First-principles data

| Compound | Case | Functional | Remark | ETS(covered) − ETS(clean), both relative to the gas phase [eV] |
|---|---|---|---|---|
| the reaction H2* → 2 H* on Al-terminated γ-TiAl(110) precovered with 7.3 I per nm² | 1.37 nm² cell | rev-vdW-DF2 | this method missed its lab check on clean surfaces' barriers; the surface itself rearranges; counts from the reactant's rearranged layer; the search may have missed a lower arrangement of the layer; may include a further rebuilding of the surface; the saddle is mainly another motion than the bond's breaking; it binds differently on the clean surface | -0.08 |
| the reaction H2O2* → 2 OH* on Rh(111) precovered with 9.9 CO per nm² | 1.01 nm² cell | rev-vdW-DF2 | this method missed its lab check on clean surfaces' barriers; the clean surface's value is doubtful | 0.06 |